DFT results

We ran DFT-r2SCAN on Ba5C2F2 (P21/m) and found that its computed bandgap is 0.00 eV.